First-principles data

crystal & space group & theory & remark & energy of mixing from LaTi2O6 and LaSn2O6 in the I-42m structure [meV/atom] \\
\hline
LaTiSnO$_6$ & I$\bar{4}$, tetragonal & SCAN & doubtful: it includes the strain energy of another functional's geometry & 6.331 \\